Calculated properties

We ran PBE on Co2 Ni1 Ru1 Si8 in No. 160 (+1.5% (0001) biaxial strain) and found that its density of states within about 0.4 eV of the Fermi level is 0.350 states/eV per atom and its mean in-plane stress, positive in tension is 3.990 GPa. We ran PW91 on rock-salt HfN in No. 225 and found that its density of states within about 0.4 eV of the Fermi level is 0.288 states/eV per atom. When Mo1 S8 Ta2 W1 in No. 25 (uniaxial strain ∥ [100]: +2.4%) is calculated with PBE, the density of states within about 0.4 eV of the Fermi level is 0.405 states/eV per atom. When SnGe5C2 in P3m1 is calculated with rev-vdW-DF2, the density of states within about 0.4 eV of the Fermi level is 0.180 states/eV per atom. When C6 Nb1 Si5 in No. 156 is calculated with GFN1-xTB (tight binding), the density of states within about 0.4 eV of the Fermi level is 0.296 states/eV per atom, the shear modulus (Hill average) is 100.1 GPa, the Young's modulus (Hill average) is 253.8 GPa, the elastic constant C11 is 347.3 GPa, the elastic constant C12 is 120.4 GPa and the elastic constant C13 is 83.48 GPa. We ran r2SCAN on B2 Mo5 Si1 in No. 140 (under an applied pressure of 10 GPa) and found that its density of states within about 0.4 eV of the Fermi level is 0.565 states/eV per atom. When N8 Nb7 Ta1 in No. 25 (uniaxial strain ∥ [010]: +3%) is calculated with r2SCAN, the density of states within about 0.4 eV of the Fermi level is 0.165 states/eV per atom, the energy relative to the unstrained cell is 16.93 meV/atom and the uniaxial stress, positive in tension is 17.51 GPa. When Pt2 Se3 Te1 in No. 164 (-1% (0001) biaxial strain) is calculated with PBE+D3(BJ), the density of states within about 0.4 eV of the Fermi level is 0.330 states/eV per atom, the energy relative to the unstrained cell is 2.339 meV/atom and the mean in-plane stress, positive in tension is -1.807 GPa. We ran WC on Ca1 Cd1 Pt5 Zn5 in No. 156 (lattice fixed to that of CaCdNi5Zn5) and found that its density of states within about 0.4 eV of the Fermi level is 0.371 states/eV per atom. When FeYAsS in P4/nmm (spins alternating (110) planes) is calculated with WC, the density of states within about 0.4 eV of the Fermi level is 0.513 states/eV per atom and the largest spin moment on one atom is 2.288 μB. We ran GFN1-xTB (tight binding) on C1 Ge5 Si5 Sn1 in No. 6 and found that its density of states within about 0.4 eV of the Fermi level is 0.148 states/eV per atom. We ran r2SCAN+D3(BJ) on Nb2 S3 Te1 in No. 31 and found that its density of states within about 0.4 eV of the Fermi level is 0.621 states/eV per atom. We ran rev-vdW-DF2 on S1 Se1 Sn4 Te6 in No. 6 (remark: doubtful: the cells may differ in a second way, such as a distortion that only some of them made, so their differences needn't come from the stated change) and found that its density of states within about 0.4 eV of the Fermi level is 0.410 states/eV per atom. We ran PBEsol on N7 Nb1 Zr6 in No. 166 (-1% (0001) biaxial strain) and found that its density of states within about 0.4 eV of the Fermi level is 0.329 states/eV per atom, its energy relative to the unstrained cell is 3.286 meV/atom and its mean in-plane stress, positive in tension is -4.648 GPa. We ran r2SCAN on rhombohedral B13C2 and found that its density of states within about 0.4 eV of the Fermi level is 0.197 states/eV per atom. When Hg1 In1 S1 in No. 123 is calculated with PBE (remark: doubtful), the density of states within about 0.4 eV of the Fermi level is 0.436 states/eV per atom.